r2SCAN+rVV10 gives MeOH adsorbed on bare NiO(100) (coverage 0.73 per nm², intact) (remark: no Hubbard U) a min. d(O–Ni), adsorbate O to surface Ni of 2.08 Å, a maximum adsorption-induced C–O bond length change of 0.014 Å, a maximum adsorption-induced O–H bond length change of 0.010 Å and a maximum adsorption-induced C–H bond length change of -0.006 Å.